Calculated properties

formula; space group; method; result
CaAsP2; P-1; DFT (r2SCAN); "C11 131 GPa; C12 27.8 GPa; C13 24.2 GPa; C22 81.4 GPa; C23 30.6 GPa; C33 103 GPa"
CaY5; P4/mmm; DFT (r2SCAN); total magnetic moment per atom 0.0 μB/atom